| formula | case | functional | remark | result |
|---|---|---|---|---|
| Sc-substituted Pbca Hf0.5Zr0.5O2 (antipolar orthorhombic), Sc/(all cations) = 6.25%, compensating O vacancy site fraction = 1.56% | film constrained in plane to the (001) net of the polar phase, biaxially strained by -2%, own lowest-energy orientation, alloy modeled by one Hf15Zr15Sc2O63 SQS | r²SCAN | not checked against measurements | ΔE vs. polar Pca21 film -40.9 meV per formula unit |
| In-Ga-Zn oxide (amorphous, 3:1:2 metal atomic ratio) | O atom (bonded to 1 Ga and 2 Zn at 1.84 to 2.00 Å), sample 7, generated by quenching, no defect introduced | HSE06 on r2SCAN geometries | such values missed their lab check; a learned potential made the glass | ¹⁷O NMR quadrupolar coupling parameter C_Q 4.17 MHz |
| electron attachment to an isolated W(CO)4(PF3) molecule with dissociation into neutral W(CO)4 and the PF3⁻ anion | - | PBE0-D3(BJ)//ωB97X-D3(BJ) | not checked against measurements | thermochemical onset at 0 K 2.05 eV |
| F at the Σ9 (114)[1-10] symmetric tilt grain boundary in bcc Mo | 1.19 solute atoms per nm² | RPBE | the same calculation in r2SCAN missed its lab check | min. E_seg, E(most stable segregation site) − E(most stable site in bulk Mo) -2.52 eV |